First-principles data

La3RuPd2 [Cmmm] by r2SCAN meta-GGA -> unscreened Drude plasma frequency ħω_p 3.50 eV, unscreened plasma energy (minimum over polarisation directions) 3.25 eV, lowest plasmon energy ħω_pl 10.87 eV, localized surface plasmon resonance quality factor −ε1/ε2 at 633 nm 0.04, opaque-surface solar absorptance α_sol 42 %, fraction of daylight transmitted by a 10-nm-thick film 23 %